DFT results

## B33 HfNi (Cmcm), (010) surface, 14.6 Å film
PBEsol results
mean nearest-neighbour distance: 2.601 Å
extent of the slab's atomic coordinates along the surface normal: 12.29 Å
smallest interatomic separation: 2.573 Å

## TaZr2HfS8, two-dimensional structure
r2SCAN results
electronic DOS in a window of about ±0.4 eV centered on the Fermi energy: 0.307 states/eV per atom

## Co2Cu2Al (Imm2), (110) surface, 4.1 Å film
r2SCAN results
electronic DOS in a window of about ±0.2 eV centered on the Fermi energy: 0.532 states/eV per atom
DOS spin polarization near E_F: -32.05 %
max. atomic spin moment m_s: 1.945 Bohr magnetons

## MoN (No. 194), neutral Va_Mo defect (site 2 of 2), 32-atom supercell
r2SCAN results
electronic DOS in a window of about ±0.4 eV centered on the Fermi energy: 0.381 states/eV per atom